PBEsol predicts that Sr2RhZn in R3m has a volume of 31.3 Å3/atom.

PBEsol predicts that Br₂ClIPdRb₂ in No. 38 has a volume of 36.8 Å3/atom.

r2SCAN gives the Sc-Hf-Zn compound ScHf₄Zn₅ in No. 123 a volume of 17.8 Å3/atom.

PBEsol predicts that Bi₃SbTe₆ in No. 11 has a volume of 34.2 Å3/atom.

r2SCAN gives GeO₇SiY₂ in No. 78 a volume of 12.6 Å3/atom.

SevenNet-0 (machine-learned potential) predicts that Y3IrAu2In3 in P-62m has a volume of 23.0 Å3/atom.

PET-OMAD-S (machine-learned potential) gives the Nb-V compound NbV₂ in No. 194 a volume of 14.6 Å3/atom.

PET-OMat-S (machine-learned potential) predicts that the Sr-Ca-Pd-Ag compound SrCaPd₂Ag₂ in No. 44 has a volume of 21.6 Å3/atom.

r2SCAN+rVV10 gives the Nb-Pd compound NbPd₄ in No. 87 a volume of 15.1 Å3/atom.

r2SCAN gives the Ir-Rh compound IrRh₄ in No. 87 a volume of 13.8 Å3/atom.

HSE06 gives MgCd3Hf4Pt6 in Pm a volume of 19.0 Å3/atom.

SevenNet-0+D3(BJ) (machine-learned potential) predicts that Ga2BAs2Sb in Imm2 has a volume of 20.4 Å3/atom.